Computed values

When CB electrons in W2NiB2 (space group Immm) is calculated with r2SCAN + SOC (remark: The undoped crystal's own electrons and holes change the coefficient by 10 μV/K or more up to 10²¹ per cm³ at 300 K, up to 10²¹ at 600 K and up to 10²¹ at 900 K, and the second set's often at heavier doping and lower temperature too. Those values, of which some even have their sign reversed, hang on the overlap, and on giving electrons and holes the same relaxation time. r2SCAN can close a real gap. HSE06 gives these bands no gap), the thermoelectric power at 300 K and a carrier density of 1e+18 cm⁻³ is 3 μV K⁻¹, the thermoelectric power at 300 K and a carrier density of 1e+19 cm⁻³ is 3 μV K⁻¹, the thermoelectric power at 300 K and a carrier density of 1e+20 cm⁻³ is 2 μV K⁻¹ and the thermoelectric power at 300 K and a carrier density of 1e+21 cm⁻³ is -5 μV K⁻¹. We ran r2SCAN + SOC on holes in LaTiNbO6 (space group C2) and found that its thermoelectric power at 300 K and a carrier density of 1e+18 cm⁻³ is 702 μV K⁻¹, its thermoelectric power at 300 K and a carrier density of 1e+19 cm⁻³ is 504 μV K⁻¹, its thermoelectric power at 300 K and a carrier density of 1e+20 cm⁻³ is 310 μV K⁻¹ and its thermoelectric power at 300 K and a carrier density of 1e+21 cm⁻³ is 138 μV K⁻¹.